First-principles data

gaseous SiH3N(C(CH3)(NCH3))(CH3), 10 Pa in 100 Pa of N2 by unimolecular rate theory on PBE0-D3(BJ) (remark: the same calculation in ωB97M-V missed its lab check on main-group rates; faster routes may be missing) → lg(k_upper / s⁻¹) at 100 °C, one-step unimolecular decomposition, sum over channels -17.3, lg(k_upper / s⁻¹) at 200 °C, one-step unimolecular decomposition, sum over channels -10.8, lg(k_upper / s⁻¹) at 300 °C, one-step unimolecular decomposition, sum over channels -6.5, lg(k_upper / s⁻¹) at 400 °C, one-step unimolecular decomposition, sum over channels -3.2, lower bound on the temperature at which the total one-step unimolecular decomposition rate reaches 0.01 s⁻¹ 445 °C
gaseous Al(EtCp)(CH3)2, 10 Pa in 100 Pa of N2 by unimolecular rate theory on ωB97M(2)//PBE0-D3(BJ) (remark: the same calculation in ωB97M-V missed its lab check on main-group rates) → lg(k_upper / s⁻¹) at 100 °C, one-step unimolecular decomposition, sum over channels -11.6, lg(k_upper / s⁻¹) at 200 °C, one-step unimolecular decomposition, sum over channels -6.3, lg(k_upper / s⁻¹) at 300 °C, one-step unimolecular decomposition, sum over channels -2.9, lg(k_upper / s⁻¹) at 400 °C, one-step unimolecular decomposition, sum over channels -0.4, lower bound on the temperature at which the total one-step unimolecular decomposition rate reaches 0.01 s⁻¹ 330 °C
gaseous SiClI3, 10 Pa in 100 Pa of N2 by unimolecular rate theory on ωB97M-V//PBE0-D3(BJ) (remark: this method missed its lab check on main-group rates) → lg(k_upper / s⁻¹) at 100 °C, one-step unimolecular decomposition, sum over channels -21.6, lg(k_upper / s⁻¹) at 200 °C, one-step unimolecular decomposition, sum over channels -14.1, lg(k_upper / s⁻¹) at 300 °C, one-step unimolecular decomposition, sum over channels -9.3, lg(k_upper / s⁻¹) at 400 °C, one-step unimolecular decomposition, sum over channels -6.1, lower bound on the temperature at which the total one-step unimolecular decomposition rate reaches 0.01 s⁻¹ 600 °C
gaseous TaCl3, 10 Pa in 100 Pa of N2 by unimolecular rate theory on PBE0-D3(BJ) (remark: the same calculation in ωB97M-V missed its lab check on main-group rates; the fastest channel needs a change of spin, so may be far slower; a ground state's spin is unsure) → lg(k_upper / s⁻¹) at 100 °C, one-step unimolecular decomposition, sum over channels -48.6, lg(k_upper / s⁻¹) at 200 °C, one-step unimolecular decomposition, sum over channels -35.6, lg(k_upper / s⁻¹) at 300 °C, one-step unimolecular decomposition, sum over channels -27.2, lg(k_upper / s⁻¹) at 400 °C, one-step unimolecular decomposition, sum over channels -21.3
gaseous SiBr2I2, 10 Pa in 100 Pa of N2 by unimolecular rate theory on PBE0-D3(BJ) (remark: the same calculation in ωB97M-V missed its lab check on main-group rates) → lg(k_upper / s⁻¹) at 100 °C, one-step unimolecular decomposition, sum over channels -21.6, lg(k_upper / s⁻¹) at 200 °C, one-step unimolecular decomposition, sum over channels -14.1, lg(k_upper / s⁻¹) at 300 °C, one-step unimolecular decomposition, sum over channels -9.3, lg(k_upper / s⁻¹) at 400 °C, one-step unimolecular decomposition, sum over channels -6.1, lower bound on the temperature at which the total one-step unimolecular decomposition rate reaches 0.01 s⁻¹ 600 °C
gaseous WBr3, 10 Pa in 100 Pa of N2 by unimolecular rate theory on ωB97M-V//PBE0-D3(BJ) (remark: this method missed its lab check on main-group rates; a ground state's spin is unsure) → lg(k_upper / s⁻¹) at 100 °C, one-step unimolecular decomposition, sum over channels -35.1, lg(k_upper / s⁻¹) at 200 °C, one-step unimolecular decomposition, sum over channels -25.0, lg(k_upper / s⁻¹) at 300 °C, one-step unimolecular decomposition, sum over channels -18.6, lg(k_upper / s⁻¹) at 400 °C, one-step unimolecular decomposition, sum over channels -14.1
gaseous AlH2(CH3CH(CH3)O), 10 Pa in 100 Pa of N2 by unimolecular rate theory on ωB97M(2)//PBE0-D3(BJ) (remark: the same calculation in ωB97M-V missed its lab check on main-group rates) → lg(k_upper / s⁻¹) at 100 °C, one-step unimolecular decomposition, sum over channels -8.1, lg(k_upper / s⁻¹) at 200 °C, one-step unimolecular decomposition, sum over channels -2.6, lg(k_upper / s⁻¹) at 300 °C, one-step unimolecular decomposition, sum over channels 0.7, lg(k_upper / s⁻¹) at 400 °C, one-step unimolecular decomposition, sum over channels 2.6, lower bound on the temperature at which the total one-step unimolecular decomposition rate reaches 0.01 s⁻¹ 215 °C
gaseous Rh(acac)3, 10 Pa in 100 Pa of N2, acac: acetylacetonate by unimolecular rate theory on ωB97M(2)//PBE0-D3(BJ) (remark: the same calculation in ωB97M-V missed its lab check on main-group rates) → lg(k_upper / s⁻¹) at 100 °C, one-step unimolecular decomposition, sum over channels -19.8, lg(k_upper / s⁻¹) at 200 °C, one-step unimolecular decomposition, sum over channels -11.8, lg(k_upper / s⁻¹) at 300 °C, one-step unimolecular decomposition, sum over channels -5.9, lg(k_upper / s⁻¹) at 400 °C, one-step unimolecular decomposition, sum over channels -1.7, lower bound on the temperature at which the total one-step unimolecular decomposition rate reaches 0.01 s⁻¹ 390 °C
gaseous CH2CCHCCH, 10 Pa in 100 Pa of N2 by unimolecular rate theory on ωB97M(2)//PBE0-D3(BJ) (remark: the same calculation in ωB97M-V missed its lab check on main-group rates; faster routes may be missing) → lg(k_upper / s⁻¹) at 100 °C, one-step unimolecular decomposition, sum over channels -32.5, lg(k_upper / s⁻¹) at 200 °C, one-step unimolecular decomposition, sum over channels -22.0, lg(k_upper / s⁻¹) at 300 °C, one-step unimolecular decomposition, sum over channels -15.2, lg(k_upper / s⁻¹) at 400 °C, one-step unimolecular decomposition, sum over channels -10.4, lower bound on the temperature at which the total one-step unimolecular decomposition rate reaches 0.01 s⁻¹ 695 °C
gaseous Co(tmeda)Cl2, 10 Pa in 100 Pa of N2, tmeda: tetramethylethylenediamine by unimolecular rate theory on PBE0-D3(BJ) (remark: the same calculation in ωB97M-V missed its lab check on main-group rates) → lg(k_upper / s⁻¹) at 100 °C, one-step unimolecular decomposition, sum over channels -10.7, lg(k_upper / s⁻¹) at 200 °C, one-step unimolecular decomposition, sum over channels -4.5, lg(k_upper / s⁻¹) at 300 °C, one-step unimolecular decomposition, sum over channels -0.5, lg(k_upper / s⁻¹) at 400 °C, one-step unimolecular decomposition, sum over channels 2.3, lower bound on the temperature at which the total one-step unimolecular decomposition rate reaches 0.01 s⁻¹ 260 °C
gaseous CH3N(CH3)CH2CHCH2, 10 Pa in 100 Pa of N2 by unimolecular rate theory on PBE0-D3(BJ) (remark: the same calculation in ωB97M-V missed its lab check on main-group rates; faster routes may be missing) → lg(k_upper / s⁻¹) at 100 °C, one-step unimolecular decomposition, sum over channels -15.3, lg(k_upper / s⁻¹) at 200 °C, one-step unimolecular decomposition, sum over channels -8.0, lg(k_upper / s⁻¹) at 300 °C, one-step unimolecular decomposition, sum over channels -3.2, lg(k_upper / s⁻¹) at 400 °C, one-step unimolecular decomposition, sum over channels 0.2, lower bound on the temperature at which the total one-step unimolecular decomposition rate reaches 0.01 s⁻¹ 330 °C
gaseous TiCl3, 10 Pa in 100 Pa of N2 by unimolecular rate theory on r2SCAN-D4//PBE0-D3(BJ) (remark: the same calculation in ωB97M-V missed its lab check on main-group rates) → lg(k_upper / s⁻¹) at 100 °C, one-step unimolecular decomposition, sum over channels -48.8, lg(k_upper / s⁻¹) at 200 °C, one-step unimolecular decomposition, sum over channels -35.7, lg(k_upper / s⁻¹) at 300 °C, one-step unimolecular decomposition, sum over channels -27.3, lg(k_upper / s⁻¹) at 400 °C, one-step unimolecular decomposition, sum over channels -21.5